Pb₀.₇₅₆Mg₀.₂₄₄Se (space group Fm3̄m), chemically disordered alloy by r2SCAN+rVV10 => ΔH_mix 39.8 meV/atom, regular-solution coefficient of the mixing energy 0.431 eV per shared site, calculated density 7.43 g/cm3, V/V_Vegard − 1 1.4 %